- rutile SnO2 (P42/mnm), Ru on Sn's site, charge +1, spin 3/2, about D2h symmetry, nucleus: Sn with 6 O at 2.06 to 2.13 Å, 3.74 Å from the atom with the most spin, mean of 4 alike: DFT-HSE06 (remark: the isotropic part lacks core polarization) principal ¹¹⁹Sn hyperfine coupling constant of smallest magnitude -7.90 MHz, intermediate-magnitude principal value of the ¹¹⁹Sn hyperfine tensor -8.11 MHz, largest-magnitude principal value of the ¹¹⁹Sn hyperfine tensor -11.9 MHz